Simulation summary

Within r2SCAN, an O atom (neighbours Ga at 1.86 Å (which has 4 O), Ga at 1.89 Å (4 O), Ga at 1.90 Å (4 O)) in amorphous gallium zinc oxide with an atomic Ga:Zn ratio of 2:1 (defect-free quenched configuration #8) (remark: not checked against measurements; a learned potential made the glass) is found to have an initial-state chemical shift of the O 1s binding energy from its mean in the defect-free film of 0.42 eV.

Within r²SCAN+rVV10, one H2O molecule on free-standing monolayer h-BN with a triangular 16-atom hole (ten B and six N) whose 12 rim atoms are replaced by O (side-asymmetric relaxed defect, upper side defined by convention) (remark: r2SCAN+rVV10 missed its lab check on the few such cases measured; only a gas that has settled in a well meets a barrier) is found to have a transition-state energy E<sub>TS</sub> for crossing the membrane, relative to the free gas of -0.293 eV.

atomic F on Ir(100) was studied in detailed balance with unit sticking on rev-vdW-DF2 (remark: this method missed its lab check on binding energies), where its log10 k<sub>des</sub>(200 °C) in s⁻¹ equals -26.3, its log10 k<sub>des</sub>(300 °C) in s⁻¹ equals -19.2 and its log10 k<sub>des</sub>(400 °C) in s⁻¹ equals -14.2.

A Ga atom (bonded to 5 O; 3.46 Å from the defect) at an O vacancy (charge +2; the missing O was bonded to 2 In and 1 Ga; nearest metals In at 2.0 Å, In at 2.3 Å, Ga at 2.5 Å, In at 3.1 Å and In at 3.4 Å) in a-InGaZnO (In:Ga:Zn = 2:1:1) was studied in HSE06 on r²SCAN geometries (remark: such values missed their lab check; a learned potential made the glass; includes a lasting rearrangement of the glass), where its C_Q(⁷¹Ga) equals -23.1 MHz.

the short-circuited CoSi<sub>2</sub>/o-Hf<sub>0.5</sub>Zr<sub>0.5</sub>O<sub>2</sub>/CoSi<sub>2</sub> heterostructure (polar Pca2_1 phase, Si-terminated electrodes, all layers (001)-oriented) (8 cation planes thick, ordered alloy, fluorite-type CoSi2 strained to fit the film, abrupt single-domain model, polarization counted from cubic fluorite, with 1/2 O removed for each outermost cation at its top interface, polarized away from the top interface) was studied in r²SCAN+rVV10 (remark: not checked against measurements; the electrode is strained by up to 5.1%), where its top-contact Schottky barrier for electrons minus that of the stoichiometric contact equals 0.22 eV.

Within DD-PBE0 on HSE06 geometries, the Ta-H pair (Ta<sub>Hf</sub>–H<sub>i</sub>) in HfZrO<sub>4</sub> (HZO) (Pc, #7) (polar orthorhombic phase, Hf and Zr in alternate (001) planes, charge +1, spin 1/2, about C1 symmetry, nucleus: Ta with 7 O at 2.01 to 2.31 Å, part of the defect and with the most spin) (remark: this charge is never the stable one) is found to have an integrated spin magnetization in the atom's Voronoi volume of 0.666 electrons.

Within r2SCAN, an In atom (bonded to 5 O; 3.95 Å from the defect) (the lower in shift of 2 such) at an O vacancy (charge +2; the missing O was bonded to 4 In; nearest metals In at 2.1 Å, In at 2.4 Å, In at 2.4 Å, In at 2.7 Å and In at 3.6 Å) in a-InGaZnO (In:Ga:Zn = 10:1:1) (remark: not checked against measurements; a learned potential made the glass; without the cell's charged background, about 0.2 eV higher per unit of positive charge; with the core hole its sign may differ) is found to have an initial-state chemical shift of the In 1s binding energy from its mean in the defect-free film of -0.30 eV and a change in the atom's initial-state In 1s binding energy on introducing the defect of 0.01 eV.

An N atom (bonded to N and O) of intact adsorbed N2O on clean m-HfO<sub>2</sub>(001) (θ = 0.95 nm⁻²) was studied in r²SCAN ΔSCF on r²SCAN+rVV10 geometries (remark: not checked against measurements; the surface is metastable, as it has a lower form; less sure, as electrons probably drifted into a level that the hole pulls down), where its core-level N 1s binding-energy shift (relative to N bonded to N and O in gaseous N2O) equals -5.52 eV and its final-state (screening) part of the N 1s shift (relative to N bonded to N and O in gaseous N2O) equals -3.12 eV.